Calculated properties

compound, case, theory, remark, Pt-C bond length in the transition state (breaking bond) [Å], "rigid-slab imaginary frequency at the first-order saddle point, given as a positive number [1/cm]", net Bader charge of the adsorbate at the transition state [e], ΔE_ZPE‡ for the forward reaction [eV]
reaction Pt(CH3)3(Cp)* → Pt(CH3)2(Cp)* + CH3* on Si-terminated PtSi(011) (axes b < a < c) precovered with 15.8 Si per nm², surface cell area 1.58 nm², rev-vdW-DF2, the surface itself rearranges; the search may have missed a lower arrangement of the layer, 2.35, 340, -0.09, -0.06